Calculated properties

the bimolecular surface reaction of Al(CH$_3$)$_3$Cl and RuCl(CO)$_3$ adsorbates to Ru(CH$_3$)Cl(CO)$_3$ and Al(CH$_3$)$_2$Cl adsorbates on the (0001) face of ruthenium was studied in rev-vdW-DF2 (remark: this method missed its lab check; a bond is so stretched that an adsorbate may be little more than its pieces; close to its periodic image, so may depend on the cell's size; the barrier may be far too high, as the path may not begin at the reactant's lowest pose; the path may not begin at the reactant's pose; only an estimate, as no saddle converged), where its ΔE‡ from the separately adsorbed reactants equals 2.45 eV. Within DFT (r2SCAN), the Si$_{\mathrm{Hf}}$–Si$_{\mathrm{Hf}}$ center in polar orthorhombic HfO$_2$ [Pca2$_1$] (in its lowest form at each charge) (remark: not checked against measurements) is found to have a min eig(P$_{ij}$), elastic dipole tensor, q = -2, E$_F$ − E$_{VBM}$ = 0 (positive for expansion) of 10.8 eV, an intermediate principal value of the elastic dipole tensor (positive = expansive) for charge state -2, Fermi level at the VBM of 14.9 eV and a highest principal component of the elastic dipole tensor, P$_{max}$ (charge state -2, Fermi level at the valence band maximum, positive for expansion of the host) of 16.1 eV. Within DD-PBE0 on HSE06 geometries, the point defect V$_{\mathrm{Al}}$ in theta-Al$_2$O$_3$ [C2/m] (charge +1, spin 1, on the Al site with 4 O at a mean 1.77 Å, about C1 symmetry, nucleus: O with 1 O at 1.32 Å and 1 Al at 1.90 Å, 5.46 Å from the atom with the most spin) (remark: the state is in doubt) is found to have an isotropic ¹⁷O hyperfine constant A$_{iso}$ of -21.2 MHz, an axial component of the ¹⁷O hyperfine tensor, (A∥ − A$_{iso}$)/2 of -31.9 MHz, a ¹⁷O quadrupolar coupling constant C$_Q$ of -14.8 MHz and a ∫(ρ↑ − ρ↓) dV over the atom's Voronoi cell of 0.346 electrons. Within r2SCAN+rVV10//rev-vdW-DF2, cleavage of hydrogen from surface-bound HCO, with CO and H both staying adsorbed, on NbSi$_2$(10$\bar{1}$2) terminated by silicon (remark: the same calculation in rev-vdW-DF2 missed its lab check; the surface itself rearranges) is found to have an E$_a$ from the adsorbed reactant of 1.22 eV. the reaction iPr-dad* → CH3CH(CH3)NCHCHNC(CH3)CH3* + H* on Al/Ni-terminated NiAl(110) (iPr-dad: 1,4-diisopropyl-1,4-diazabutadiene) was studied in rev-vdW-DF2 (remark: not checked against measurements), where its energy of reaction with all species adsorbed separately equals 0.15 eV. Within rev-vdW-DF2//r2SCAN+rVV10, the reaction In(OCH3)* + 2 F* → In vacancy + InF2(OCH3)(g) at a top In atom (originally bonded to 3 O and 3 F) on fluorinated bixbyite In$_2$O$_3$(111), F areal density 3.4 × 10¹⁴ cm⁻² (1.78 nm² cell) (remark: not checked against measurements) is found to have an etch product desorption energy of 5.80 eV. A full inhibitor layer of butylphosphonic acid (bound by BuPO3H2 → PC4H10O3* + ½ H2) on clean (110) facet of W (1.48 nm² cell, 5.4 molecules per nm²) was studied in r2SCAN+rVV10 (remark: its electronic state is in doubt; some protons have moved), where its vacuum level relative to the Fermi level, E$_{vac}$ − E$_F$ equals 2.30 eV. Within hybrid DFT (HSE06), the point defect Bi$_{\mathrm{In}}$ in InAs (remark: a charge may not be stable; a lower state may be missing; this method missed its lab check on levels) is found to have a ZPL (e⁻ capture at q = +2) of 0.26 eV, a relaxation energy for electron capture in charge state +2 of 0.15 eV, an average phonon energy ⟨ħω⟩ for electron trapping at a defect of charge +2 of 22 meV, a Huang–Rhys factor (lower bound) for electron capture in the +2 charge state of 6.8 and a classical energy barrier to non-radiative electron capture by the defect in charge state +2 of 0.02 eV. Pca2₁ Hf$_{0.5}$Zr$_{0.5}$O$_2$ with 6.25% Ca on cation sites, compensated by vacancies on 3.12% of O sites ((001) film at -2% biaxial strain, one quasi-random Hf15Zr15Ca2O62 cell) was studied in DFT-PBEsol (remark: not checked against measurements), where its average clamped static dielectric constant equals 23.0, its out-of-plane static relative permittivity of the film, strain-clamped equals 26.3, its ⟨ε$_∞$⟩ equals 5.19, its static relative permittivity ε$_r$ along the long axis a at constant strain equals 19.9, its clamped static relative permittivity along b equals 22.9 and its static relative permittivity ε$_r$ along the polar c-axis at constant strain equals 26.3. Within DFT-PBEsol, S phase (Al$_2$CuMg) (remark: not checked against measurements) is found to have a S$_F$, summed over both spins of 25.5 Å⁻², a ⟨v$_F$⟩ of 10.3 ×10⁵ m/s and a g(E$_F$), electronic density of states per atom at the Fermi level of 0.271 states/(eV atom). Within DFT (r2SCAN), an additional Cl atom in a-Ta$_2$N (in one cell, at the most stable site, with nearby atoms Ta 2.51, Ta 2.56, Ta 2.67, Ta 2.68, Ta 2.78, N 2.79 Å away, without zero-point energy) (remark: not checked against measurements; the glass itself settled at a site, which makes this unsure; a most stable site has a host atom moved to another place, and a lower one may have been missed; a learned potential made the glass) is found to have a solution energy per atom at the most stable site relative to Cl$_2$ gas of -1.38 eV. The point defect Ni$_{\mathrm{Ge}}$ in Ge (net spin 2 μB at charge 0 and 1 μB at charge -1) was studied in hybrid DFT (HSE06) (remark: the spin is unsure; from an extrapolated curve; such values missed their lab check), where its relaxation energy in charge state 0, from the equilibrium geometry of charge state -1 equals 0.14 eV and its S (q = 0, from the q = -1 geometry) equals 19. Within DFT-PBEsol, rutile TiO2 ((100) film at +3% biaxial strain, space group Pnn2, the ideal rutile cell's axes) (remark: not checked against measurements; undoped rutile TiO2 comes out much too soft) is found to have a site-averaged Ti polar displacement δ$_a$ of 0.000 Å, an average b-axis polar displacement of titanium atoms of 0.000 Å and a mean polar displacement Δ_Ti along c of 0.155 Å. Within transition-state theory on optB88-vdW//r2SCAN+rVV10 (no better than guessing on published processes), the initial uptake of methoxo(methyl)bis(methylcyclopentadienyl)hafnium after the inhibitor 3-hexyne (100 Pa; a full layer wherever it stays) on bare Cu(111) versus amorphous SiO2 with 4.1 OH per nm² (precursor at 10 Pa) (remark: r2SCAN+rVV10 missed its lab check on sticking probabilities; first steps on ideal surfaces, not a film's selectivity; one patch of a glass that a learned potential made; the limits are for a further step that takes 1 s or no time; the reference surface relaxed to a lower form; the slab has a lower form; this approach missed its lab check on selectivity; uptake on Cu(111) is rough) is found to have a lower bound on the uptake rate on Cu(111) relative to that on SiO$_2$ at 150 °C, as log10 of -10.3, a lower bound on the uptake rate on Cu(111) relative to that on SiO$_2$ at 250 °C, as log10 of -9.7, a lower bound on the uptake rate on Cu(111) relative to that on SiO$_2$ at 350 °C, as log10 of -9.2, an upper limit of the log10 uptake-rate ratio Cu(111)/SiO$_2$ at 150 °C of -2.1, an upper limit of the log10 uptake-rate ratio Cu(111)/SiO$_2$ at 250 °C of -3.1 and an upper limit of the log10 uptake-rate ratio Cu(111)/SiO$_2$ at 350 °C of -3.6. Within DFT (r2SCAN), Ta,N-codoped t-HfO$_2$ (P42/nmc) with 12.5% Ta on the cation sublattice and 6.25% N on the anion sublattice (stress-free, one quasi-random Hf28Ta4O60N4 cell) (remark: not checked against measurements; the tetragonal cell is distorted, and is tetragonal only on average) is found to have a theoretical band gap (counting any defect levels) of 3.73 eV. CH$_3$ on the mixed aluminum/rhodium-terminated RhAl (110) surface was studied in optB88-vdW//rev-vdW-DF2 (remark: the same calculation in rev-vdW-DF2 missed its lab check on binding energies), where its G$_{ads}$ (harmonic), 10 Pa, 200 °C equals -0.61 eV, its G$_{ads}$ (harmonic), 10 Pa, 300 °C equals -0.37 eV and its G$_{ads}$ (harmonic), 10 Pa, 400 °C equals -0.13 eV. The I1 stacking fault on (0001) in CdS [P63mc] (under 3% tensile strain along the plane's normal, counting the work against that constant stress) was studied in HSE06 on r2SCAN geometries (remark: not checked against measurements), where its fault energy per unit area equals 4.5 mJ/m². A Ga atom (bonded to 4 O; 3.37 Å from the defect) at interstitial H (charge -1; as H on metal; nearest metals In at 1.8 Å, In at 2.8 Å, Zn at 3.1 Å, Ga at 3.1 Å and Zn at 3.3 Å) in amorphous InGaZnO4 (cooled at 270 K/ps) was studied in HSE06 on r2SCAN geometries (remark: such values missed their lab check; a learned potential made the glass; usually not the lowest form at this charge), where its ⁷¹Ga quadrupole coupling constant (C_Q) equals -22.5 MHz. Within r2SCAN on HSE06 geometries, the F$_{\mathrm{O}}$–Ge$_{\mathrm{Si}}$ center in low quartz (SiO$_2$) (charge 0, spin 1/2, about C1 symmetry, nucleus: O with 2 Si at 1.61 to 1.62 Å, 2.8 Å from the atom with the most spin) is found to have a ¹⁷O quadrupolar coupling constant C$_Q$ of -5.22 MHz and a ∫(ρ↑ − ρ↓) dV over the atom's Voronoi cell of 0.079 electrons. the TaO⁻ + Cl dissociation channel of electron attachment to an isolated TaOCl molecule was studied in B2GP-PLYP-D3(BJ)//ωB97X-D3(BJ) (remark: not checked against measurements; a ground state's spin is unsure; lacks the spin-orbit correction; spin-contaminated), where its thermochemical onset at 0 K equals 3.66 eV. the aqueous MoO$_2$(OH)-OMoO$_2$OH + H$_2$PO$_4$⁻ reaction (Mo–O cleavage, MoO$_3$ cluster model) (3 further explicit waters, etchant at 1 mol/L, a path on which the metal first binds the new group) was studied in ωB97M-V/SMD//B3LYP-D4 (remark: this method missed its lab check; includes the metal's uptake of water; the metal may hold too few waters; forms with a further bridge, which can be much lower, were left out), where its ΔE$_{elec}$ of the reactant complex vs. separated reactants equals -97.5 kJ/mol, its electronic energy change from the isolated reactants to the first TS (molybdenum–oxygen bond formation and hydrogen transfer) equals -91.4 kJ/mol, its electronic energy change from separated reactants to the intermediate in which the metal has gained a ligand other than water and the bond is still intact equals -110.3 kJ/mol and its ΔE$_{el}$(separated reactants → product complex) equals -85.4 kJ/mol. Re solute atom at an Ti lattice site near the I2 SF on (0001) of Ti [P6$_3$/mmc] was studied in PBEsol on r2SCAN geometries (remark: not checked against measurements; a lower structure may be missing), where its E$_{seg}$ at the site nearest the fault plane, negative for binding equals -0.124 eV. BaIr$_2$In$_9$ [P6/mmm] (r2SCAN structure) was studied in LAK, where its areal ballistic conductance for transport normal to the (0001) plane equals 0.201 ×10¹⁵ S/m², its areal ballistic conductance for transport normal to the (10$\bar{1}$0) plane equals 0.158 ×10¹⁵ S/m², its areal ballistic conductance for transport normal to the (11$\bar{2}$0) plane equals 0.159 ×10¹⁵ S/m² and its areal ballistic conductance for transport normal to the (10$\bar{1}$1) plane equals 0.192 ×10¹⁵ S/m². Within RPBE-D3//r2SCAN+rVV10, InMe3 adsorbed on diamond(100)-(2×1), with one H on each dimer atom (coverage 0.99 per nm², intact) (remark: not checked against measurements) is found to have a binding energy to the surface (negative if bound) of -0.49 eV. a 5-layer stack of WS2 in AbA BcB AbA BcB AbA stacking (sites lettered from the bottom, anions in capitals) was studied in DFT (LDA) (remark: not checked against measurements), where its in-plane lattice constant held at the single-layer value equals 3.131 Å, its out-of-plane potential difference (top minus bottom, in vacuum) equals 0.0 mV and its OOP 2D polarization (positive when pointing up) equals 0.000 pC/m. Within transition-state theory on rev-vdW-DF2//r2SCAN+rVV10, bis(ethylcyclopentadienyl)ruthenium adsorbed on a full inhibitor layer of trimethoxy(propyl)silane (bound by Si(nPr)(OMe)3 + H* → SiC5H13O2* + CH4O; 2.0 per nm²) on W native oxide, modeled as a-WO$_3$ with 4.1 OH/nm² (1.46 nm² cell) (remark: not checked against measurements; one patch of a glass that a learned potential made; with estimated vibrations) is found to have an Arrhenius parameter E$_a$ of molecular desorption at 250 °C of 0.64 eV, a base-10 logarithm of the rate constant for desorption of the intact molecule in s⁻¹ at 150 °C of 10.5, a base-10 logarithm of the rate constant for desorption of the intact molecule in s⁻¹ at 250 °C of 12.0 and a base-10 logarithm of the rate constant for desorption of the intact molecule in s⁻¹ at 350 °C of 13.0. Within r2SCAN on HSE06 geometries, the Ga$_{\mathrm{Si}}$–Zn$_{\mathrm{Si}}$ center in Si (charge 0, spin 1/2, about Cs symmetry, nucleus: Si with 4 Si at 2.35 to 2.36 Å, 2.35 Å from the atom with the most spin, mean of 2 alike) (remark: probably depends on the cell's size; the isotropic part lacks core polarization) is found to have a ²⁹Si isotropic hf coupling (A$_{xx}$ + A$_{yy}$ + A$_{zz}$)/3 of -4.23 MHz and an anisotropic HF interaction constant b for ²⁹Si (defined by A∥ = a + 2b) of -3.56 MHz. zinc blende GaN with Zn on 12.5% of the cation sites and Zr on 12.5% of the cation sites (stress-free, one quasi-random Ga36Zn6Zr6N48 cell) was studied in r2SCAN+rVV10, where its mean net Bader charge of Ga equals 1.64 e, its mean net Bader charge of Zr equals 2.28 e, its mean net Bader charge of Zn equals 1.09 e and its mean net Bader charge of N equals -1.65 e. Within RPBE on r2SCAN geometries, migration of the nickel vacancy in NiSi [Pnma] (self-diffusion, axes b < a < c) (remark: not checked against measurements; an upper bound; activation energies built on it missed their lab check) is found to have an E$_m$ (3D) of 2.29 eV. Within ωB97M-V//ωB97X-D3(BJ), AlHCl$_2$⁻(g) → AlHCl⁻(g) + Cl(g) (remark: not checked against measurements) is found to have an energy change on dissociation at 0 K of 4.29 eV. the reaction SiHCH3* → CH3* + SiH* on Si/Ti-terminated C54-TiSi2(131) (axes a < b < c) was studied in rev-vdW-DF2, where its C-Si separation at the saddle point for the dissociating bond equals 3.92 Å, its magnitude of the TS imaginary frequency with the slab atoms held fixed equals 47 cm^-1, its net atomic Bader charges summed over the adsorbate in the transition state equals -0.73 e and its zero-point energy correction to the forward activation energy equals -0.07 eV. Vacancy-mediated migration of cobalt in TaN [P$\bar{6}$m2] (on N's site, paired with a vacancy of N) was studied in RPBE on r2SCAN geometries (remark: not checked against measurements), where its vacancy–solute binding energy, positive for attraction equals 1.48 eV.